Calculated properties

Zn₃BeTe₄ (space group P4̄m2), Se on the Te site (next to 2 Be and 2 Zn), 1 in 16 / PET-OMAD-S (machine-learned potential) / substitution energy -0.47 eV
In₄P₃Sb (space group Pmm2), Si on the In site (next to 2 P and 2 Sb), 1 in 16 / r2SCAN+rVV10 / substitution energy 1.36 eV
Al₂CuPd (space group Fm3̄m), Au on the Pd site, 1 in 8 / rMS-RPBEl (remark: doubtful: it includes the strain energy of another functional's geometry) / substitution energy 1.18 eV
GaMo₂C MAX phase, B on the C site, 1 in 8 / r2SCAN+D3(BJ)-ATM+SOC / substitution energy -0.47 eV
Cd2HgZn3S6 (space group P3m1), As substituting for S (next to 1 Hg and 3 Zn), 1 in 18 / MACE-MPA-0+D3(BJ) (machine-learned potential) / substitution energy 1.66 eV
Sc3Fe2Co7 (space group R-3m), Os substituting for Fe, 1 in 6 / SOGGA (remark: doubtful: it includes the strain energy of another functional's geometry) / substitution energy 0.31 eV
PtTe (space group R-3m), Na substituting for Pt, 1 in 14 / r2SCAN+rVV10 / substitution energy 1.47 eV
BiTaO4 (space group P-1), Mo substituting for Bi (site 2 of 2), 1 in 4 / AM05 (remark: doubtful: it includes the strain energy of another functional's geometry) / substitution energy 1.38 eV
stannite SnCdCu₂Te₄, Ta on the Cu site, 1 in 8 / DFT (r2SCAN) (remark: doubtful) / substitution energy 2.15 eV
MgSn4Te5 (space group C2/m), Bi substituting for Sn (site 2 of 2), 1 in 12 / PET-OMat-S (machine-learned potential) / substitution energy 0.51 eV
Sc3AsS2 (space group P-3m1), Si substituting for As, 1 in 4 / SOGGA / substitution energy 1.37 eV
Ge₇SSe₃Te₃ (space group Cm), Al on the Ge site (site 2 of 7), 1 in 28 / DFT (PBEsol) / substitution energy -0.17 eV